Calculations on Al3Ir2Mg2 in C2/m, no. 12 with r2SCAN yield an electrons per atom (filled shells, Ir 5d) of 8.4, a band centre from the Fermi level (filled shells, Ir 5d) of -2.94 eV, an electrons per atom (filled shells, Al 3p) of 2.4 and a band centre from the Fermi level (filled shells, Al 3p) of -3.71 eV.